{"compound": "orthorhombic Zr4Hf4N5", "space_group": "Pmm2", "method": "DFT-r2SCAN", "incompressibility [GPa]": 202}
{"compound": "cubic Nb3InN4", "space_group": "Pm-3m", "method": "DFT-PBEsol", "incompressibility [GPa]": 277}
{"compound": "orthorhombic AlY3S6", "space_group": "Cmc2_1", "method": "r2SCAN+rVV10", "incompressibility [GPa]": 72}
{"compound": "triclinic In3CuSe5", "space_group": "P1", "method": "r2SCAN+rVV10", "incompressibility [GPa]": 38}
{"compound": "hexagonal Al2Zn3Ba", "space_group": "P6/mmm", "method": "r2SCAN+rVV10", "incompressibility [GPa]": 58}
{"compound": "tetragonal GaSb2Te", "space_group": "P4/mmm", "method": "r2SCAN+rVV10", "incompressibility [GPa]": 58}
{"compound": "monoclinic Al2Zn3Te6", "space_group": "C2", "method": "r2SCAN+rVV10", "incompressibility [GPa]": 41}
{"compound": "Cu5(SeO3)4Cl2", "space_group": "P21/c", "method": "r2SCAN+U", "incompressibility [GPa]": 39}
{"compound": "orthorhombic CrScOS2", "space_group": "Pnma", "method": "DFT-r2SCAN", "incompressibility [GPa]": 83}
{"compound": "cubic AsTe", "space_group": "Fm-3m", "method": "DFT-r2SCAN", "incompressibility [GPa]": 68}
{"compound": "cubic GaTb3C", "space_group": "Pm-3m", "method": "DFT-r2SCAN", "incompressibility [GPa]": 82}
{"compound": "ZrRhCu", "space_group": "Cmcm", "method": "DFT-PBEsol", "incompressibility [GPa]": 174}